crystal & case & method & remark & relaxation energy (charge 0, from the geometry of charge -1) [eV] & Huang Rhys factor (charge 0, from the geometry of charge -1) & effective phonon energy (charge 0, along the 0/-1 configuration coordinate) [meV] & relaxation energy (charge -1, from the geometry of charge 0) [eV] & Huang Rhys factor (charge -1, from the geometry of charge 0) & effective phonon energy (charge -1, along the 0/-1 configuration coordinate) [meV] \\
\hline
zinc-blende SiC & Ag atom occupying a Si lattice site, net spin 3 μB at charge 0 and 2 μB at charge -1 & r²SCAN & the spin is unsure; such values missed their lab check & 0.23 & 3.6 & 51 & 0.22 & 3.4 & 53 \\